[r2SCAN] RbCaFe4As4 in P4/mmm, (100) surface, ending in RbFe2As2 over CaFe2As2 and, on the other side, ending in CaFe2As2 over RbFe2As2: mean surface energy = 0.95 J/m², mean tensile surface stress averaged over directions = 0.0 N/m
[HSE06] α-quartz silicon dioxide in P3₂21, No. 154, carbon-zirconium pair (C_O–Zr_Si) (remark: the host may rearrange around C_O–Zr_Si(+1)): binding energy (positive if they attract) (C_O(+1) + Zr_Si(0) → C_O–Zr_Si(+1)) = 1.01 eV